Computed values

## Bi3Sb (Fm-3m)
PBE results
remark: doubtful: it includes the strain energy of another functional's geometry
alloy formation energy referenced to the Im3̄m phases of antimony and bismuth: 3.712 meV per atom